First-principles data

At the LDA on r2SCAN+rVV10 geometries level, a shorted capacitor of polar (Pca21) Hf0.5Zr0.5O2 (001) between W(110) electrodes (8 cation planes thick, ordered alloy, bcc W strained to fit the film, abrupt single-domain model, polarization counted from cubic fluorite, polarized from bottom to top, with one added H atom between cation planes 3 and 4 from the bottom, one per 79 Å², neutral cell) (remark: not checked against measurements) shows a raw formation energy of an added H atom with respect to H<sub>2</sub> at 0 K of 0.74 eV. At the RPBE on r2SCAN+rVV10 geometries level, the Mo/o-Hf<sub>0.5</sub>Zr<sub>0.5</sub>O<sub>2</sub>/Mo stack in short circuit ((001)-oriented Pca2_1 film, (110)-oriented metal) (t = 8 cation planes, ordered alloy, bcc Mo lattice-matched to the film by strain, abrupt single-domain model, P counted from cubic fluorite and pointing bottom to top, interstitial H between planes 3 and 4 (cation planes, from the bottom), one per 79 Å² of interface, uncharged cell) (remark: not checked against measurements) shows a raw formation energy of an added H atom with respect to H<sub>2</sub> at 0 K of 1.47 eV. According to PBEsol on r2SCAN+rVV10 geometries, an MFM capacitor at V = 0 (film: Pca21 Hf<sub>0.5</sub>Zr<sub>0.5</sub>O<sub>2</sub> (001), both electrodes: TiN (111) with Ti termination) (8 cation planes thick, ordered alloy, rock-salt TiN strained to fit the film, abrupt single-domain model, polarization counted from cubic fluorite, polarized from bottom to top, with one added H atom between cation planes 5 and 6 from the bottom, one per 79 Å², neutral cell) (remark: not checked against measurements; the film became distorted at an interface) has a raw formation energy of an added H atom with respect to H<sub>2</sub> at 0 K of -0.02 eV.